First-principles data

Calculations on the aqueous cleavage of the Si-N bond of Si(SiH3)3-NHSiH3 (a cluster model of silicon-rich nitride) by OH⁻ (3 further explicit waters, etchant at 1 mol/L, associative path) with ωB97M-V/C-PCM//B3LYP-D4 (remark: this method missed its lab check) yield a free energy of the pre-reaction complex with respect to the isolated reactants at 25 °C of 31.9 kJ/mol, a Gibbs free energy of the first transition state (Si-O bond formation) relative to the separated reactants at 25 °C of 34.8 kJ/mol, a ΔG(separated reactants → intermediate adduct) at 25 °C of 11.7 kJ/mol, a free energy of the second transition state (Si–N bond breaking and hydrogen transfer) with respect to the isolated reactants at 25 °C of 60.7 kJ/mol and a Gibbs energy ΔG of the post-reactive complex relative to the reactants at infinite separation (25 °C) of -25.0 kJ/mol. Calculations on the aqueous cleavage of the Si-N bond of Si(OSi(OH)3)(OH)2-NHSiH3 (a cluster model of nitride with silica on it) by F⁻ with NH4⁺ (3 further explicit waters, etchant at 1 mol/L, its parts already together, associative path) with r2SCAN-D4/SMD//B3LYP-D4 (remark: this method missed its lab check) yield a free energy of the pre-reaction complex with respect to the isolated reactants at 25 °C of -7.4 kJ/mol, a Gibbs free energy of the first transition state (Si-F bond formation) relative to the separated reactants at 25 °C of 34.4 kJ/mol, a relative Gibbs energy of intermediate 1 (adduct, 25 °C, separated reactants = 0) of 7.2 kJ/mol, a G(TS2) − G(separated reactants) for H transfer at 25 °C of 25.5 kJ/mol, a second-intermediate free energy referenced to the free reactants (adduct, 25 °C) of 2.7 kJ/mol and a relative free energy ΔG of the adduct INT3 at 25 °C with the separated reactants as reference of 13.7 kJ/mol. Calculations on the aqueous cleavage of the B-N bond of B(NH2)2-NHB(NH2)2 (a cluster model of boron nitride) by HF (3 further explicit waters, etchant at 1 mol/L, associative path) with ωB97M-V/C-PCM//B3LYP-D4 (remark: this method missed its lab check) yield a free energy of the pre-reaction complex with respect to the isolated reactants at 25 °C of 22.5 kJ/mol, a Gibbs free energy of the first transition state (B-F bond formation) relative to the separated reactants at 25 °C of 47.7 kJ/mol, a relative Gibbs energy of intermediate 1 (adduct, 25 °C, separated reactants = 0) of -9.7 kJ/mol, a second-intermediate free energy referenced to the free reactants (adduct, 25 °C) of 40.5 kJ/mol, a relative free energy ΔG of the adduct INT3 at 25 °C with the separated reactants as reference of 14.9 kJ/mol and a ΔG(isolated reactants → B–N cleavage TS4) at 25 °C of 35.3 kJ/mol. With r2SCAN-D4/SMD//B3LYP-D4, we obtain for the aqueous cleavage of the Si-O bond of Si-OH at a bridgehead of the cage Si(OSiH2O)3SiH (a cluster model of SiO2) by water (helped by H3PO4) (3 further explicit waters, etchant at 1 mol/L, associative path) (remark: this method missed its lab check) a free energy of the pre-reaction complex with respect to the isolated reactants at 25 °C of 9.3 kJ/mol, a Gibbs free energy of the first transition state (Si-O bond formation) relative to the separated reactants at 25 °C of 65.1 kJ/mol, a ΔG(separated reactants → intermediate adduct) at 25 °C of 55.7 kJ/mol, a Gibbs energy change from the separated reactants to transition state 2 (Si–O bond scission accompanied by 2 hydrogen transfers) at 25 °C of 65.2 kJ/mol and a Gibbs energy ΔG of the post-reactive complex relative to the reactants at infinite separation (25 °C) of 22.9 kJ/mol.